| formula | case | theory | result |
|---|---|---|---|
| gaseous IrCl2 | - | ωB97X-D3(BJ) | magnitude of the dipole moment 0.01 D |
| isolated neutral N–Ta atom pair | sign convention: + for a positive Ta end, state: lowest found | scalar-relativistic r2SCAN | dipole moment μ at an interatomic distance of 0.2 Å 1.27 D; dipole moment μ at an interatomic distance of 0.25 Å 1.42 D; dipole moment μ at an interatomic distance of 0.3 Å 1.32 D; dipole moment μ at an interatomic distance of 0.35 Å 0.63 D; dipole moment μ at an interatomic distance of 0.4 Å -0.10 D; dipole moment μ at an interatomic distance of 0.45 Å -0.32 D |